We ran r²SCAN on TiNiAl3 [P3m1] and found that its DOS near E$_{F}$ (about ±0.2 eV) is 0.655 states/eV per atom.